Task: estimate the r²SCAN+rVV10 result for La4CBiSb [Cmcm].
Answer: ΔE$_{f}$ -0.88 eV atom⁻¹

Q: What does DFT (r2SCAN) give for Zn [P6$_{3}$/mmc, no. 194]?
A: The ΔE$_{f}$ is 0.01 eV atom⁻¹.